At the DFT (PBEsol) level, ordered Mg$_{0.25}$Cd$_{0.5}$Zn$_{0.25}$S in P3m1, No. 156 (+2% uniaxial deformation along [1$\bar{1}$00], cell otherwise fixed) shows a mean electron mass of 0.16 m_e.
At the optB86b-vdW level, PbVO3 in P4mm (no spin) shows a density of states within about 0.4 eV of the Fermi level of 0.362 states/eV per atom.
According to HSEsol, ordered Mg$_{0.5}$Zn$_{0.5}$SnO$_2$ in P4/nmm, No. 129 (at 3 gigapascals) has a theoretical smallest direct gap of 2.023 eV.
At the r2SCAN meta-GGA level, PtK$_2$C$_2$ in P$\bar{3}$m1, No. 164 (+3% uniaxial deformation along [11$\bar{2}$0], cell otherwise fixed) (remark: doubtful) shows a mean electron mass of 0.26 m_e.